Relaxed structures from a DFT study of Pt on Ga's site in GaAs (F-43m)

They can include metastable forms and reference structures, such as a clean host or a free molecule. Learned potentials proposed many of the starting structures, and made any amorphous part.

A periodic cell (As128Ga127Pt, net moment 1 μB), relaxed in r2SCAN:
256
Lattice="-11.3358 11.3358 11.3358 11.3358 -11.3358 11.3358 11.3358 11.3358 -11.3358" pbc="T T T"
As 9.942 12.631 -9.943
Ga 11.362 8.57 -8.509
Ga 8.479 11.321 -8.479
As 7.083 7.094 -7.083
As 12.759 7.11 -7.089
As 9.915 9.925 -7.066
As 7.07 12.754 -7.07
Ga 5.668 5.668 -5.668
Ga 11.337 5.686 -5.675
Ga 8.498 8.503 -5.657
Ga 5.655 11.333 -5.655
Ga 8.499 14.166 -5.663
As 7.087 4.252 -4.253
As 12.75 4.261 -4.257
As 4.244 7.071 -4.244
As 9.918 7.087 -4.245
As 7.076 9.917 -4.241
As 4.242 12.758 -4.242
As 9.916 12.751 -4.242
Ga 2.829 5.643 -2.828
Ga 8.501 5.666 -2.832
Ga 14.167 5.669 -2.83
Ga 5.659 8.494 -2.828
Ga 11.335 8.505 -2.828
Ga 2.827 11.336 -2.827
Ga 8.493 11.338 -2.828
Ga 5.657 14.181 -2.829
Ga 2.818 17.047 -2.818
As 4.233 4.213 -1.412
As 15.578 4.25 -1.415
As 9.921 4.251 -1.418
As 1.413 7.063 -1.413
As 7.074 7.073 -1.415
As 12.752 7.087 -1.414
As 4.243 9.914 -1.414
As 9.912 9.918 -1.414
As 1.414 12.761 -1.414
As 7.074 12.759 -1.414
As 4.239 15.61 -1.416
As 1.403 18.488 -1.402
Ga 5.681 0.001 0.005
Ga 11.336 -0.001 0
Ga 16.991 0.002 -0.004
Ga 2.812 2.758 0.004
Ga 8.507 2.831 -0.001
Ga 14.164 2.831 0.001
Ga 19.858 2.759 -0.003
Ga 0 5.633 0.001
Ga 5.655 5.646 0
Ga 17.016 5.646 0.001
Ga 11.336 5.668 0
Ga 2.827 8.489 -0.002
Ga 8.493 8.497 0
Ga 0 11.338 0
Ga 5.657 11.337 -0.001
Ga 2.827 14.186 -0.001
Ga 8.495 14.174 0
Ga 0 17.044 0
Pt -0.002 22.513 0.002
As 7.095 -1.417 1.422
As 12.75 -1.417 1.424
As 18.402 -1.411 1.422
As 4.277 1.412 1.439
As 9.922 1.417 1.422
As 15.578 1.415 1.42
As 1.412 4.205 1.413
As 7.093 4.249 1.415
As 18.438 4.213 1.413
As 12.75 4.251 1.418
As -1.414 7.063 1.414
As 4.24 7.067 1.412
As 9.919 7.087 1.414
As 1.408 9.911 1.408
As 7.074 9.916 1.412
As -1.414 12.761 1.414
As 4.24 12.76 1.411
As 9.914 12.753 1.414
As 1.412 15.61 1.413
As -1.403 18.488 1.403
As 1.507 -1.285 1.507
Ga 5.685 -2.835 2.846
Ga 11.336 -2.839 2.843
Ga 16.993 -2.833 2.838
Ga 8.509 -0.001 2.843
Ga 14.164 0.002 2.843
Ga 0.003 2.758 2.813
Ga 5.687 2.838 2.842
Ga 11.336 2.838 2.841
Ga 16.999 2.829 2.837
Ga -2.829 5.643 2.83
Ga 2.826 5.64 2.827
Ga 8.505 5.669 2.83
Ga 14.17 5.666 2.832
Ga -0.003 8.489 2.827
Ga 5.656 8.493 2.824
Ga 11.337 8.505 2.829
Ga -2.827 11.336 2.828
Ga 2.814 11.339 2.815
Ga 8.493 11.335 2.827
Ga -0.001 14.186 2.827
Ga 5.66 14.177 2.825
Ga -2.819 17.047 2.819
Ga 2.834 17.02 2.834
Ga 2.941 0.009 2.942
As -1.412 4.213 4.234
As -4.245 7.072 4.245
As 1.412 7.067 4.241
As 7.078 7.079 4.239
As 12.754 7.088 4.246
As -1.415 9.914 4.243
As 4.219 9.912 4.22
As 9.914 9.919 4.241
As -4.242 12.758 4.242
As 1.41 12.76 4.241
As 7.072 12.755 4.237
As -1.416 15.61 4.239
As 4.247 15.595 4.248
As 7.097 -4.257 4.258
As 12.751 -4.263 4.262
As 4.322 -1.432 4.322
As 9.924 -1.42 4.262
As 15.578 -1.419 4.26
As 1.438 1.412 4.277
As 7.099 1.419 4.264
As 12.75 1.423 4.262
As 4.254 4.244 4.254
As 9.922 4.261 4.257
As 15.584 4.252 4.254
Ga 5.622 11.34 5.622
Ga 8.494 14.174 5.649
Ga 5.669 -5.669 5.669
Ga 2.845 -2.835 5.685
Ga 8.512 -2.843 5.68
Ga 14.164 -2.842 5.677
Ga 0.004 0.001 5.681
Ga 5.714 0.004 5.714
Ga 11.337 0.001 5.679
Ga 2.842 2.838 5.687
Ga 8.511 2.841 5.676
Ga 14.165 2.846 5.679
Ga -0.001 5.646 5.655
Ga -5.669 5.668 5.669
Ga 5.667 5.668 5.667
Ga 11.336 5.686 5.675
Ga -2.829 8.494 5.66
Ga 2.823 8.493 5.656
Ga 8.491 8.501 5.651
Ga -5.656 11.333 5.657
Ga -0.001 11.337 5.658
Ga 11.331 11.338 5.656
Ga -2.829 14.181 5.658
Ga 2.825 14.177 5.66
As 7.014 9.904 7.014
As 4.258 -4.256 7.097
As 9.924 -4.269 7.096
As 1.422 -1.417 7.096
As 7.117 -1.424 7.117
As 12.75 -1.422 7.093
As 4.264 1.419 7.099
As 9.926 1.425 7.096
As 1.415 4.249 7.094
As -4.253 4.252 7.088
As 7.088 4.259 7.089
As 12.752 4.274 7.097
As -7.084 7.094 7.084
As -1.415 7.073 7.075
As 4.239 7.079 7.078
As 9.913 7.11 7.089
As -4.242 9.917 7.077
As 1.412 9.916 7.075
As 9.897 12.748 7.059
As -7.072 12.754 7.072
As -1.415 12.759 7.075
As 4.236 12.755 7.072
As 7.082 15.58 7.082
Ga 8.395 11.345 8.395
Ga 8.509 -5.696 8.51
Ga 5.68 -2.843 8.513
Ga 11.338 -2.847 8.509
Ga 2.843 -0.001 8.509
Ga 8.522 0.003 8.522
Ga -0.001 2.831 8.508
Ga 5.676 2.842 8.511
Ga 11.337 2.85 8.509
Ga -2.832 5.666 8.501
Ga 2.83 5.669 8.505
Ga 8.502 5.685 8.502
Ga -5.658 8.503 8.499
Ga 0 8.497 8.493
Ga 5.651 8.501 8.491
Ga 11.309 8.57 8.51
Ga -8.481 11.32 8.481
Ga -2.828 11.338 8.494
Ga 2.827 11.335 8.493
Ga -5.663 14.165 8.5
Ga -0.001 14.174 8.496
Ga 5.649 14.174 8.494
As 9.829 10.051 9.829
As 9.923 -7.13 9.924
As 7.095 -4.269 9.924
As 4.261 -1.42 9.924
As 9.928 -1.425 9.929
As 1.422 1.417 9.922
As 7.095 1.425 9.926
As -1.418 4.251 9.921
As 4.257 4.261 9.922
As 9.923 4.275 9.924
As -4.245 7.087 9.918
As 1.414 7.087 9.919
As 7.089 7.11 9.913
As -7.067 9.924 9.916
As -1.414 9.918 9.912
As 4.241 9.919 9.914
As -9.945 12.63 9.946
As 7.059 12.748 9.897
As -4.243 12.751 9.916
As 1.414 12.753 9.915
Ga 2.843 -2.839 11.336
Ga 8.509 -2.847 11.339
Ga 0 -0.001 11.336
Ga 5.678 0.002 11.337
Ga 2.841 2.838 11.337
Ga 8.509 2.85 11.337
Ga -5.674 5.685 11.337
Ga 0 5.668 11.336
Ga 5.674 5.686 11.336
Ga -2.829 8.505 11.335
Ga 2.829 8.505 11.337
Ga 8.509 8.57 11.31
Ga -8.509 8.569 11.363
As 4.261 -4.263 12.751
As 1.424 -1.417 12.75
As 7.093 -1.422 12.751
As 4.261 1.423 12.751
As -4.257 4.261 12.75
As 1.418 4.251 12.751
As 7.097 4.274 12.752
As -7.089 7.11 12.759
As -1.414 7.087 12.753
As 4.245 7.088 12.754
Ga 5.676 -2.842 14.165
Ga 2.842 0.002 14.164
Ga 0.001 2.831 14.165
Ga 5.678 2.846 14.165
Ga -2.83 5.669 14.167
Ga 2.832 5.666 14.171
As 4.26 -1.419 15.578
As 1.42 1.415 15.579
As -1.415 4.249 15.579
As 4.253 4.252 15.585
Ga 2.837 -2.832 16.994
Ga 2.836 2.829 17
Ga 0.001 5.645 17.017
As 1.421 -1.411 18.403
As 1.412 4.213 18.439
Ga -0.004 2.758 19.86

A periodic cell (As128Ga127Pt, net moment 1 μB), relaxed in HSE06:
256
Lattice="-11.3671 11.3671 11.3671 11.3671 -11.3671 11.3671 11.3671 11.3671 -11.3671" pbc="T T T"
As 9.975 12.653 -9.976
Ga 11.394 8.599 -8.534
Ga 8.502 11.345 -8.503
As 7.102 7.114 -7.102
As 12.793 7.133 -7.11
As 9.942 9.952 -7.084
As 7.092 12.788 -7.093
Ga 5.683 5.684 -5.684
Ga 11.367 5.703 -5.691
Ga 8.521 8.526 -5.672
Ga 5.672 11.364 -5.672
Ga 8.523 14.203 -5.68
As 7.105 4.263 -4.264
As 12.784 4.274 -4.27
As 4.255 7.089 -4.255
As 9.944 7.107 -4.256
As 7.095 9.944 -4.253
As 4.254 12.794 -4.255
As 9.942 12.787 -4.253
Ga 17.028 2.849 -2.85
Ga 11.366 2.847 -2.849
Ga 2.835 5.656 -2.836
Ga 8.523 5.681 -2.839
Ga 14.205 5.686 -2.838
Ga 5.673 8.517 -2.836
Ga 11.365 8.528 -2.835
Ga 2.835 11.368 -2.835
Ga 8.516 11.369 -2.835
Ga 5.672 14.222 -2.837
Ga 2.826 17.096 -2.826
As 4.24 4.219 -1.414
As 9.948 4.263 -1.421
As 15.619 4.262 -1.419
As 1.417 7.082 -1.417
As 7.091 7.091 -1.418
As 12.787 7.107 -1.417
As 4.254 9.942 -1.418
As 9.938 9.946 -1.417
As 1.418 12.798 -1.418
As 7.092 12.794 -1.419
As 4.25 15.655 -1.421
As 1.406 18.544 -1.406
Ga 5.698 0.002 0.005
Ga 11.366 -0.001 0
Ga 2.816 2.761 0.007
Ga 8.531 2.839 -0.001
Ga 14.202 2.839 0.001
Ga 19.916 2.761 -0.007
Ga -0.001 5.648 0
Ga 5.667 5.659 -0.001
Ga 11.366 5.684 0
Ga 17.065 5.659 0.001
Ga 2.834 8.513 -0.003
Ga 8.514 8.519 -0.001
Ga -0.001 11.37 0
Ga 5.672 11.369 -0.001
Ga 2.834 14.227 -0.001
Ga 8.517 14.214 0
Ga -0.001 17.094 0
Pt -0.001 22.552 0.001
As 7.116 -1.42 1.426
As 12.784 -1.421 1.429
As 18.45 -1.416 1.425
As 4.293 1.418 1.444
As 9.949 1.421 1.426
As 15.62 1.419 1.424
As 1.416 4.217 1.417
As 18.492 4.219 1.414
As 7.113 4.263 1.42
As 12.785 4.263 1.422
As -1.418 7.082 1.418
As 4.251 7.086 1.416
As 9.946 7.107 1.418
As 1.411 9.939 1.412
As 7.092 9.944 1.416
As -1.419 12.798 1.418
As 4.251 12.797 1.414
As 9.941 12.788 1.417
As 1.415 15.656 1.416
As -1.407 18.544 1.406
As 1.518 -1.275 1.518
Ga 17.038 -2.841 2.846
Ga 0.006 2.761 2.817
Ga 11.367 2.847 2.849
Ga 17.046 2.836 2.843
Ga -2.837 5.656 2.836
Ga 2.834 5.655 2.835
Ga 8.528 5.686 2.839
Ga 14.21 5.681 2.84
Ga -0.003 8.513 2.835
Ga 5.671 8.517 2.831
Ga 11.368 8.528 2.836
Ga -2.836 11.368 2.836
Ga 2.821 11.371 2.822
Ga 8.515 11.367 2.834
Ga -0.002 14.227 2.835
Ga 5.674 14.218 2.832
Ga -2.827 17.096 2.826
Ga 2.841 17.07 2.842
Ga 5.701 -2.841 2.852
Ga 11.367 -2.848 2.852
Ga 8.533 0 2.852
Ga 14.202 0.002 2.851
Ga 5.705 2.849 2.851
Ga 2.957 0.02 2.957
As -1.414 4.219 4.241
As 4.23 9.939 4.231
As 7.09 12.791 4.247
As 7.115 -4.267 4.269
As 12.785 -4.276 4.276
As 4.334 -1.436 4.335
As 9.951 -1.423 4.274
As 15.62 -1.423 4.272
As 1.443 1.418 4.294
As 7.119 1.424 4.277
As 12.785 1.427 4.274
As 4.266 4.257 4.267
As 9.949 4.274 4.27
As 15.628 4.263 4.264
As -4.256 7.089 4.256
As 1.415 7.086 4.252
As 7.097 7.1 4.252
As 12.789 7.107 4.256
As -1.419 9.942 4.254
As 9.94 9.947 4.251
As -4.255 12.794 4.255
As 1.413 12.797 4.252
As 4.258 15.639 4.259
As -1.421 15.655 4.251
Ga 5.636 11.372 5.637
Ga 5.683 -5.683 5.684
Ga 8.536 -2.85 5.696
Ga 14.203 -2.85 5.693
Ga 2.851 -2.841 5.702
Ga 0.004 0.002 5.699
Ga 5.73 0.005 5.731
Ga 11.368 0.002 5.695
Ga 2.85 2.849 5.705
Ga 8.534 2.851 5.693
Ga 14.204 2.854 5.694
Ga -5.684 5.684 5.684
Ga -0.001 5.659 5.668
Ga 5.682 5.685 5.683
Ga 11.366 5.703 5.692
Ga -2.837 8.517 5.674
Ga 2.83 8.517 5.672
Ga 8.514 8.526 5.666
Ga -5.673 11.364 5.673
Ga -0.002 11.369 5.673
Ga 11.362 11.369 5.669
Ga -2.838 14.222 5.673
Ga 2.831 14.218 5.675
Ga 8.516 14.216 5.662
As 7.032 9.931 7.033
As 4.269 -4.267 7.116
As 9.951 -4.281 7.116
As 1.425 -1.42 7.117
As 7.136 -1.428 7.136
As 12.785 -1.426 7.113
As 4.276 1.424 7.12
As 9.953 1.43 7.116
As -4.265 4.263 7.105
As 1.419 4.262 7.114
As 7.108 4.272 7.109
As 12.787 4.288 7.117
As -7.103 7.114 7.102
As -1.419 7.091 7.092
As 4.251 7.1 7.098
As 9.94 7.133 7.111
As -4.254 9.944 7.096
As 1.415 9.944 7.093
As -7.093 12.788 7.093
As -1.419 12.794 7.093
As 4.246 12.791 7.091
As 9.923 12.785 7.074
As 7.1 15.624 7.101
Ga 8.409 11.387 8.41
Ga 8.532 -5.712 8.533
Ga 5.695 -2.85 8.537
Ga 11.369 -2.854 8.533
Ga 2.851 -0.001 8.534
Ga 8.545 0.004 8.546
Ga -0.001 2.839 8.532
Ga 5.692 2.851 8.535
Ga 11.368 2.86 8.533
Ga -2.84 5.681 8.524
Ga 2.838 5.686 8.529
Ga 8.525 5.703 8.526
Ga -5.672 8.526 8.521
Ga -0.002 8.519 8.515
Ga 5.665 8.526 8.515
Ga 11.339 8.599 8.534
Ga -8.504 11.345 8.503
Ga -2.836 11.369 8.516
Ga 2.833 11.367 8.516
Ga -5.68 14.203 8.524
As 9.849 10.092 9.849
As -1.422 4.263 9.949
As 4.269 4.274 9.95
As -4.257 7.107 9.945
As 1.417 7.107 9.947
As 7.11 7.133 9.941
As -1.418 9.946 9.939
As 4.25 9.947 9.941
As -7.084 9.951 9.943
As -4.254 12.787 9.943
As 1.416 12.788 9.942
As 7.073 12.785 9.924
As 9.95 -7.15 9.951
As 7.115 -4.281 9.951
As 4.273 -1.423 9.952
As 9.955 -1.428 9.956
As 1.425 1.421 9.95
As 7.115 1.43 9.954
As 9.95 4.289 9.951
As -9.977 12.652 9.976
Ga 8.533 8.599 11.34
Ga 8.532 -2.854 11.37
Ga 2.851 -2.848 11.368
Ga -0.001 -0.001 11.367
Ga 5.694 0.002 11.369
Ga 2.848 2.847 11.368
Ga 8.532 2.86 11.369
Ga -5.692 5.703 11.368
Ga -0.001 5.684 11.367
Ga 5.691 5.703 11.367
Ga -2.836 8.528 11.366
Ga 2.835 8.528 11.369
Ga -8.534 8.599 11.394
Ga 5.668 11.369 11.363
As 4.275 -4.276 12.786
As 1.428 -1.421 12.785
As 7.112 -1.426 12.786
As 4.273 1.427 12.786
As -4.27 4.274 12.785
As 1.421 4.263 12.786
As 7.116 4.288 12.788
As -7.111 7.133 12.794
As -1.418 7.107 12.788
As 4.255 7.107 12.79
Ga 5.692 -2.85 14.204
Ga 2.85 0.002 14.203
Ga 0 2.839 14.203
Ga 5.694 2.854 14.205
Ga -2.839 5.686 14.206
Ga 2.839 5.681 14.211
As 4.271 -1.423 15.621
As 1.423 1.42 15.621
As -1.42 4.262 15.62
As 4.263 4.263 15.629
Ga 2.845 -2.841 17.039
Ga 2.842 2.836 17.047
Ga 0 5.659 17.066
As 1.424 -1.416 18.451
As 1.413 4.219 18.493
Ga -0.008 2.761 19.918

A periodic cell (As128Ga127Pt, net moment 3 μB), relaxed in HSE06:
256
Lattice="-11.3671 11.3671 11.3671 11.3671 -11.3671 11.3671 11.3671 11.3671 -11.3671" pbc="T T T"
Ga 11.366 8.529 -8.528
Ga 8.528 11.367 -8.528
As 7.105 7.105 -7.105
As 12.79 7.104 -7.104
As 9.946 9.947 -7.106
As 7.103 12.79 -7.103
Ga 5.684 5.684 -5.684
Ga 11.366 5.683 -5.683
Ga 8.525 8.526 -5.684
Ga 5.682 11.366 -5.683
As 7.105 4.263 -4.263
As 12.788 4.262 -4.262
As 4.263 7.105 -4.263
As 9.946 7.105 -4.263
As 7.104 9.946 -4.263
As 4.262 12.788 -4.262
Ga 5.684 2.842 -2.842
Ga 11.366 2.841 -2.841
Ga 17.051 2.841 -2.841
Ga 2.842 5.684 -2.842
Ga 8.525 5.684 -2.842
Ga 14.208 5.683 -2.841
Ga 5.683 8.525 -2.842
Ga 11.367 8.526 -2.842
Ga 2.841 11.367 -2.841
Ga 8.525 11.367 -2.842
Ga 5.683 14.209 -2.841
Ga 2.84 17.052 -2.841
As 1.411 1.411 -1.411
As 7.103 1.421 -1.421
As 12.788 1.421 -1.421
As 18.473 1.42 -1.42
As 4.263 4.263 -1.423
As 9.946 4.263 -1.421
As 15.629 4.262 -1.421
As 1.42 7.104 -1.42
As 7.104 7.105 -1.421
As 12.787 7.104 -1.421
As 4.262 9.946 -1.421
As 9.946 9.946 -1.421
As 1.42 12.788 -1.42
As 7.104 12.788 -1.421
As 4.262 15.63 -1.421
As 1.42 18.474 -1.42
Pt 0 0.001 0
Ga 5.681 0 0
Ga 11.366 0 0
Ga 17.052 0 0
Ga 2.839 2.838 0
Ga 8.524 2.841 0
Ga 14.209 2.842 0.001
Ga 0 5.681 0
Ga 5.683 5.684 0.001
Ga 11.366 5.684 0
Ga 2.841 8.525 0
Ga 8.525 8.526 0.001
Ga -0.001 11.367 0
Ga 5.683 11.367 0
Ga 2.841 14.209 0.001
Ga 0 17.053 0
As 1.41 -1.411 1.411
As 7.103 -1.421 1.421
As 12.788 -1.421 1.421
As 18.473 -1.42 1.421
As -1.411 1.411 1.411
As 4.261 1.42 1.421
As 9.945 1.421 1.421
As 15.629 1.421 1.421
As 1.42 4.26 1.421
As 7.104 4.262 1.421
As 12.787 4.263 1.421
As -1.421 7.103 1.421
As 4.262 7.104 1.421
As 9.945 7.104 1.421
As 1.42 9.946 1.421
As 7.104 9.946 1.421
As -1.421 12.788 1.421
As 4.262 12.788 1.421
As 1.42 15.63 1.421
As -1.421 18.474 1.42
Ga 5.684 -2.842 2.842
Ga 11.366 -2.841 2.842
Ga 17.051 -2.841 2.841
Ga 2.838 0 2.839
Ga 8.524 0 2.842
Ga 14.208 0 2.842
Ga 0 2.838 2.839
Ga 5.682 2.841 2.842
Ga 11.367 2.841 2.842
Ga 17.05 2.842 2.843
Ga -2.843 5.684 2.842
Ga 2.841 5.682 2.841
Ga 8.525 5.683 2.842
Ga 14.208 5.684 2.842
Ga -0.001 8.524 2.842
Ga 5.683 8.525 2.842
Ga 11.366 8.526 2.842
Ga -2.842 11.366 2.841
Ga 2.841 11.367 2.842
Ga 8.525 11.367 2.843
Ga 0 14.209 2.842
Ga 5.683 14.209 2.842
Ga -2.841 17.052 2.841
Ga 2.842 17.05 2.842
As 7.105 -4.263 4.264
As 12.788 -4.262 4.263
As 4.263 -1.423 4.264
As 9.946 -1.421 4.263
As 15.629 -1.421 4.262
As 1.42 1.42 4.261
As 7.104 1.421 4.263
As 12.787 1.421 4.263
As -1.423 4.263 4.264
As 4.262 4.262 4.263
As 9.945 4.262 4.263
As 15.628 4.263 4.263
As -4.264 7.105 4.263
As 1.42 7.104 4.263
As 7.103 7.104 4.263
As 12.787 7.105 4.263
As -1.421 9.946 4.263
As 4.262 9.946 4.263
As 9.946 9.947 4.263
As -4.263 12.788 4.262
As 1.42 12.788 4.263
As 7.104 12.788 4.263
As -1.421 15.63 4.262
As 4.263 15.629 4.264
Ga 5.684 -5.684 5.684
Ga 11.365 -5.683 5.683
Ga 2.842 -2.842 5.684
Ga 8.525 -2.842 5.684
Ga 14.208 -2.841 5.684
Ga 0 0 5.682
Ga 5.684 0.001 5.684
Ga 11.366 0 5.684
Ga -2.843 2.842 5.684
Ga 2.841 2.841 5.683
Ga 8.525 2.842 5.684
Ga 14.208 2.842 5.684
Ga -5.685 5.684 5.684
Ga 0 5.684 5.684
Ga 5.683 5.683 5.684
Ga 11.367 5.684 5.684
Ga -2.842 8.525 5.684
Ga 2.841 8.525 5.684
Ga 8.524 8.525 5.683
Ga -5.683 11.366 5.683
Ga -0.001 11.367 5.684
Ga 5.683 11.368 5.684
Ga -2.842 14.209 5.683
Ga 2.841 14.208 5.684
As 7.104 -7.105 7.105
As 12.79 -7.103 7.104
As 4.263 -4.263 7.105
As 9.946 -4.263 7.105
As 1.42 -1.421 7.104
As 7.104 -1.421 7.105
As 12.787 -1.421 7.105
As -1.421 1.421 7.104
As 4.262 1.421 7.105
As 9.946 1.421 7.105
As -4.264 4.263 7.105
As 1.42 4.262 7.105
As 7.103 4.262 7.104
As 12.787 4.263 7.105
As -7.106 7.105 7.105
As -1.422 7.104 7.105
As 4.262 7.104 7.104
As 9.944 7.104 7.104
As -4.263 9.946 7.105
As 1.42 9.946 7.105
As 7.103 9.944 7.104
As -7.104 12.79 7.103
As -1.422 12.788 7.104
As 4.262 12.788 7.105
Ga 11.367 -8.529 8.528
Ga 8.526 -5.685 8.527
Ga 5.683 -2.842 8.526
Ga 11.367 -2.842 8.526
Ga 2.841 -0.001 8.525
Ga 8.525 0 8.526
Ga -0.001 2.841 8.525
Ga 5.683 2.842 8.526
Ga 11.366 2.842 8.526
Ga -2.843 5.684 8.526
Ga 2.841 5.683 8.526
Ga 8.525 5.683 8.525
Ga -5.685 8.526 8.526
Ga 0 8.526 8.526
Ga 5.683 8.525 8.525
Ga 11.367 8.529 8.529
Ga -8.528 11.367 8.528
Ga -2.843 11.367 8.526
Ga 2.841 11.367 8.526
Ga 8.528 11.367 8.529
As 9.946 -7.107 9.947
As 7.104 -4.263 9.946
As 4.262 -1.421 9.947
As 9.946 -1.421 9.947
As 1.42 1.421 9.946
As 7.104 1.421 9.947
As -1.421 4.263 9.946
As 4.262 4.262 9.946
As 9.946 4.264 9.947
As -4.264 7.105 9.947
As 1.42 7.104 9.946
As 7.103 7.104 9.944
As -7.106 9.947 9.946
As -1.422 9.946 9.946
As 4.262 9.946 9.947
As 9.956 9.957 9.957
Ga 8.528 -8.529 11.367
Ga 5.682 -5.683 11.366
Ga 2.841 -2.841 11.367
Ga 8.525 -2.843 11.368
Ga -0.001 0 11.367
Ga 5.683 0 11.367
Ga -2.842 2.841 11.367
Ga 2.841 2.841 11.368
Ga 8.525 2.843 11.367
Ga -5.684 5.683 11.366
Ga -0.001 5.684 11.367
Ga 5.683 5.683 11.368
Ga -8.528 8.529 11.367
Ga -2.843 8.526 11.368
Ga 2.841 8.526 11.367
Ga 8.528 8.529 11.368
As 7.103 -7.104 12.79
As 4.262 -4.262 12.788
As 1.42 -1.421 12.789
As 7.104 -1.421 12.788
As -1.421 1.421 12.789
As 4.262 1.421 12.788
As -4.263 4.262 12.789
As 1.42 4.263 12.788
As 7.104 4.263 12.788
As -7.104 7.104 12.79
As -1.422 7.104 12.788
As 4.262 7.105 12.788
Ga 5.683 -2.842 14.209
Ga 2.841 0.001 14.209
Ga 0 2.842 14.21
Ga 5.683 2.842 14.209
Ga -2.842 5.683 14.209
Ga 2.841 5.684 14.209
As 4.262 -1.421 15.63
As 1.42 1.421 15.63
As -1.421 4.262 15.63
As 4.263 4.263 15.629
Ga 2.841 -2.841 17.052
Ga 0 0 17.053
Ga -2.842 2.841 17.052
Ga 2.842 2.842 17.05
As 1.42 -1.42 18.473
As -1.421 1.42 18.473
